{"formula": "initially bare rutile GeO2(110), after replacing 3.7 O per nm² by 2 Br each", "case": "1.07 nm² cell", "xc": "r2SCAN+rVV10", "remark": "a rebuilt layer, which a real surface needn't reach; from a provisional projection; sensitive to the slab's thickness; this coverage is unstable against its neighbours, or a lower structure was missed", "average Br–Ge ICOHP of added Br bonded to 1 Ge [eV]": -5.96, "avg. Br-Ge bond order from ICOBI, added Br on 1 Ge": 0.86}